Computed values

According to DFT-PBEsol, orthorhombic B₄MoNbTi₂ [Amm2] has a formation enthalpy of -0.88 eV atom⁻¹.
At the r²SCAN+D4 level, orthorhombic ordered Ba₀.₂₅Sr₀.₇₅S [Cmmm] (remark: doubtful: it includes the strain energy of another functional's geometry) shows a formation enthalpy of -2.51 eV atom⁻¹.
According to SCAN, VMoC [P31m] (remark: doubtful: it includes the strain energy of another functional's geometry) has a formation enthalpy of -0.37 eV atom⁻¹.
According to DFT-HSE06, monoclinic BaPd₂Sn₂ [C2/m] has a formation enthalpy of -0.83 eV atom⁻¹.
According to DFT (LDA), orthorhombic CsGaHg₂Se₄ [I222] (remark: doubtful: it includes the strain energy of another functional's geometry) has a formation enthalpy of -0.53 eV atom⁻¹.
According to DFT-PBEsol, bridgmanite (MgSiO3) [Pnma] has a formation enthalpy of -2.74 eV atom⁻¹. Measurements on it find a formation enthalpy of -1457 kJ/mol, or -3.0206 eV/atom (Mg-perovskite, 298 K).
According to DFT-r2SCAN, tetragonal CoFe₃Sn₈ [P422] has a formation enthalpy of 0.17 eV atom⁻¹.
According to PET-OMAD-S (machine-learned potential), CsRb4I5 [Immm] has a formation enthalpy of -1.61 eV atom⁻¹.